Calculated properties

## B_Si at the Σ5 (210)[001] STGB in diamond-cubic Si, substituting on the most compressed Si site, charge -1, one solute atom per 0.99 nm²
r2SCAN meta-GGA results
remark: not checked against measurements; no finite-size charge correction
segregation energy ΔE_seg from a bulk Si substitutional site (negative if bound): -0.16 eV